With r²SCAN+D3(BJ), we obtain for Sn2PtS6 [C2/m] a ΔH_f of -0.57 eV per atom.

With PBEsol, we obtain for orthorhombic CuMnSi4Y2 [Amm2, #38] a ΔH_f of -0.62 eV per atom.

Calculations on VTi5ZrN7 [R3m] with SevenNet-l3i5 (machine-learned potential) yield a ΔH_f of -1.63 eV per atom.

Calculations on a two-dimensional structure of MoS4Sn with PBEsol yield a ΔH_f of -0.39 eV per atom.